First-principles data

CdZnTe2 (P-4m2), -1.5% uniaxial strain along [100] by MACE-MPA-0 (machine-learned potential) (remark: without LO-TO splitting) → highest optical phonon frequency at Γ 156 cm⁻¹
breithauptite (nickel antimonide) by r²SCAN → lattice parameter a 3.926 Å, unit-cell edge length c 5.131 Å, mass density 8.752 g/cc, average nearest-neighbor distance 2.585 Å, shortest center-to-vertex distance in the Sb coordination polyhedron 2.604 Å, largest Sb–ligand distance in the first coordination shell 2.604 Å [measured: a = 3.942, c = 5.155 Å (breithauptite, niccolite type, 298 K, X-ray diffraction), density 8.23 g/cm³ (breithauptite, specific gravity)]
Ti2SiV (P4/mmm) by PBEsol → calculated Eg 0.0 eV
Sr2HfRuO6 (I4/m), +2.4% uniaxial strain along [100] by SCAN (remark: doubtful) → strain energy 4.586 meV atom⁻¹, σ (uniaxial, tension positive) 4.956 GPa
lead tin fluoride (R-3m) by MS2 (remark: doubtful: it includes the strain energy of another functional's geometry) → heat of formation -2.2 eV atom⁻¹
YAlN2 (P-6m2) by GW (G0W0@PBE) → calculated Eg 1.3 eV
rutile tin dioxide (P4_2/mnm), at 4 GPa by PBEsol → relative volume change -2.007 %
FePt2Ni (Cmmm) by PBE (remark: doubtful: it includes the strain energy of another functional's geometry) → heat of formation -0.2 eV atom⁻¹
HgMgSe2 (P3m1), at 1 GPa by SevenNet-l3i5 (machine-learned potential) (remark: without LO-TO splitting) → highest optical phonon frequency at Γ 260 cm⁻¹
TlGaSb2 (P4/mmm) by PBEsol → heat of formation 0.1 eV atom⁻¹
CaFe2O4-type CaCo2O4 by PBEsol → cell volume per atom 9 Å³ per atom
La2NP (R-3m), -1% biaxial strain in the (0001) plane by PBE → calculated Eg 0.0 eV
Ga5P4As (R3m) by PET-MAD-S 1.6+D3(BJ) (machine-learned potential) → VRH shear modulus G 48.17 GPa, Young's modulus (Voigt–Reuss–Hill average) 119.8 GPa, elastic constant C11 150.7 GPa, elastic constant C12 46.02 GPa, elastic constant C13 36.15 GPa, elastic constant C33 162.0 GPa
Cu2O (Pn-3m), +3% uniaxial strain along [111] by PBEsol → calculated smallest valence-to-conduction band gap at the same k-point 0.509 eV [measured: unstrained Cu2O (cuprite, Pn-3m): band gap 2.1 eV]
InAl3As3Sb (Ima2) by PBE → electron effective mass m* 0.09 mₑ
nickel bromide (R-3m), +1.6% biaxial strain in the (0001) plane by PBE+D3(BJ) → magnetic moment 0.7 μB/atom